Computed values

Within LAK on r²SCAN geometries, an In atom (bonded to 5 O; 3.65 Å from the defect) at an O vacancy (charge +2; the missing O was bonded to 2 In and 2 Zn; nearest metals Zn at 2.3 Å, In at 2.5 Å, Zn at 3.1 Å, Ga at 3.3 Å and In at 3.3 Å) in amorphous InGaZnO4 of low density (5.24 g/cm³) (remark: such values missed their lab check, which had only other elements; a learned potential made the glass) is found to have a ¹¹⁵In nuclear quadrupole coupling constant (C_Q) of -129 MHz.
Within HSE06-D3(BJ)//r²SCAN+rVV10, the reaction O-SiHCl2* + H → O-SiHCl* + HCl (ligand's removal by a hydrogen atom; following O-H* + SiHCl3 → O-SiHCl2* + HCl; the grafted Si is bonded to one O of the surface) on α-cristobalite SiO2(101) with 4.9 single silanols per nm² (1.63 nm² cell) (remark: not checked against measurements) is found to have a forward barrier from the adsorbed state of 0.72 eV, a transition state energy ETS referenced to the non-interacting reactants of 0.70 eV, a reverse energy barrier from the product state before desorption of 0.71 eV and a largest energy rise from any state to any later state along the reaction coordinate, including product desorption of 0.72 eV.
Within r²SCAN+rVV10, a free-standing (001) film of 6 cation layers cut from polar orthorhombic (Pca21) HfO2 (polar axis c, with 2 H2O taken up on each face per 26 Å² cell, faces named by its polarization as cut) (remark: not checked against measurements; the film left that phase as it relaxed, and what it became depends on the search) is found to have an average M–O_4c bond length on the negative polar face of 2.17 angstrom, a mean QTAIM charge of O coordinated by 4 cations at the negative-polarization surface of -1.35 e, a mean bond distance of OH with 1 neighboring cation at the surface with negative polarization charge of 2.07 angstrom, a mean atoms-in-molecules (AIM) charge of OH linked to 1 cation on the negatively poled face of -0.66 e, an average bond length of OH coordinated to 2 cations on the negatively polarized surface of 2.08 angstrom and a Bader charge averaged over OH species bonded to 2 cations at the surface with negative bound charge of -0.66 e.
cubic rocksalt (B1) ZnO with 8.33% magnesium substitution on the cation sublattice (zero external stress, random alloy modelled by one Zn44Mg4O48 SQS) was studied in r²SCAN+rVV10, where its effective coordination number of Zn equals 6.0, its average first-shell bond length of Zn equals 2.126 angstrom, its effective coordination number of Mg equals 6.0, its average first-shell bond length of Mg equals 2.104 angstrom, its effective coordination number of O equals 6.0 and its average first-shell bond length of O equals 2.124 angstrom.